r²SCAN run on NiBi₂ (C2/m) finished: Fermi-surface rms of the electron group velocity = 0.59 ×10⁶ m/s, logarithmic moment ωln of the Eliashberg function = 8.0 meV, Allen–Dynes root-mean-square phonon frequency ω2 = 10 meV, λ⟨ω²⟩ = 55 meV², energy below which phonons contribute 50% of the EPC constant λ = 7.9 meV, maximum phonon energy = 26 meV
r²SCAN run on YScPd (Pnma) finished: Fermi-surface rms of the electron group velocity = 0.21 ×10⁶ m/s, logarithmic moment ωln of the Eliashberg function = 11 meV, Allen–Dynes root-mean-square phonon frequency ω2 = 15 meV, λ⟨ω²⟩ = 98 meV², energy below which phonons contribute 50% of the EPC constant λ = 11 meV, maximum phonon energy = 28 meV
PBEsol with spin–orbit coupling run on Ta2N (P-31m) finished: Fermi-surface rms of the electron group velocity = 0.48 ×10⁶ m/s, logarithmic moment ωln of the Eliashberg function = 17 meV, Allen–Dynes root-mean-square phonon frequency ω2 = 27 meV, λ⟨ω²⟩ = 280 meV², energy below which phonons contribute 50% of the EPC constant λ = 16 meV, maximum phonon energy = 79 meV
r²SCAN run on Ti₂GeC MAX phase (P6₃/mmc) finished: Fermi-surface rms of the electron group velocity = 0.51 ×10⁶ m/s, logarithmic moment ωln of the Eliashberg function = 25 meV, Allen–Dynes root-mean-square phonon frequency ω2 = 36 meV, λ⟨ω²⟩ = 470 meV², energy below which phonons contribute 50% of the EPC constant λ = 28 meV, maximum phonon energy = 82 meV